DFT results

Sn₃TaSe₆Te₂ in P2/m, monoclinic
functional: HSE06
remark: doubtful: it includes the strain energy of another functional's geometry
formation energy: -0.39 eV/atom

ZrNbSn in I4/mmm, tetragonal
functional: MACE-MPA-0 (machine-learned potential)
formation energy: -0.41 eV/atom

UNI in P4/nmm, tetragonal
functional: SevenNet-0 (machine-learned potential)
remark: doubtful: it includes the strain energy of another functional's geometry
formation energy: -1.42 eV/atom

TiNi₅Sb in P4/mmm, tetragonal
functional: PBEsol
formation energy: -0.29 eV/atom

In₅N₄As in Imm2, orthorhombic
functional: LDA
remark: doubtful: it includes the strain energy of another functional's geometry
formation energy: -0.21 eV/atom

Zn₅SSe₄ in I4̄m2, tetragonal
functional: PBEsol
formation energy: -0.70 eV/atom

GeBiO₂I in I4mm, tetragonal
functional: PBEsol
formation energy: -1.11 eV/atom

Ag2CdPbO4 in I-42m
functional: MACE-MPA-0 (machine-learned potential)
formation energy: -0.66 eV/atom

BaSr₇Au₄ in P3m1, trigonal
functional: SevenNet-l3i5 (machine-learned potential)
formation energy: -0.59 eV/atom

ZnPbSSe in P6̄m2, hexagonal
functional: LDA
formation energy: -0.47 eV/atom

CdSiS₃ in R3̄, rhombohedral
functional: WC
remark: doubtful: it includes the strain energy of another functional's geometry
formation energy: -0.55 eV/atom

Mg₂SnGeO₆ in R3, rhombohedral
functional: r²SCAN+D3(BJ)
remark: doubtful: it includes the strain energy of another functional's geometry
formation energy: -2.37 eV/atom